First-principles data

| crystal | system | method | remark | result |
|---|---|---|---|---|
| corundum (Al₂O₃) | Ag_Al defect, charge 0, spin 1, about C3 symmetry, nucleus: O with 3 Al at 1.84 to 1.99 Å and 1 Ag at 2.13 Å, 2.13 Å from the atom with the most spin, mean of 3 alike | HSE06 | - | ¹⁷O isotropic hyperfine coupling constant -29.3 MHz; A_dip(¹⁷O) (A∥ = A_iso + 2A_dip) -16.4 MHz; CQ(¹⁷O) 2.79 MHz; quadrupole asymmetry parameter 0.84; Voronoi spin population of the atom 0.180 electrons; s-orbital spin population in the atom's PAW sphere 0.008 electrons |
| Mg-decorated Σ7 twist boundary on (111) in face-centered cubic Cu | substitutional at Cu site, 0.86 solute atoms/nm² | r2SCAN + Landauer transport | this method missed its lab check on pure metals' clean boundaries; the solute changed the boundary's structure; may not be converged | ΔγGB (specific resistance change from the clean GB) -0.003 fΩ m²; RA 0.101 fΩ m²; electron reflection coefficient R (mean) 10.1 %; conductance per area from the Landauer formula 1.003 ×10¹⁵ S/m² |
| (0001) surface of β-Si₃N₄ covered with 6.0 F/nm² and 6.0 NH/nm² | ligand transfer F* + HBr → Br* + HF, which hands Br to a top Si atom (originally bonded to 3 N and 1 F), 1.50 nm² supercell | transition-state theory on ωB97M-V//r2SCAN+rVV10 | r2SCAN+rVV10 missed its lab check on barriers | log10 of the rate in s⁻¹ at which a free site reacts over the barrier with the gas at 1 Torr, 150 °C -21.8; log10 of the rate in s⁻¹ at which a free site reacts over the barrier with the gas at 1 Torr, 250 °C -17.2; log10 of the rate in s⁻¹ at which a free site reacts over the barrier with the gas at 1 Torr, 350 °C -14.0; log10 of the rate constant (s⁻¹) from the adsorbed state at 150 °C -15.2; log10 of the rate constant (s⁻¹) from the adsorbed state at 250 °C -10.1; log10 of the rate constant (s⁻¹) from the adsorbed state at 350 °C -6.7 |
| amorphous phase of In-Ga-Zn-O with 1:1:2 cation stoichiometry | In atom (bonded to 5 O; 3.81 Å from the defect) at an O vacancy (charge +2; the missing O was bonded to 1 Ga and 3 Zn; nearest metals Zn at 2.1 Å, Zn at 2.3 Å, Ga at 2.9 Å, Zn at 2.9 Å and Zn at 3.4 Å) | LAK on r2SCAN geometries | such values missed their lab check, which had only other elements; a learned potential made the glass | C_Q(¹¹⁵In) 196 MHz |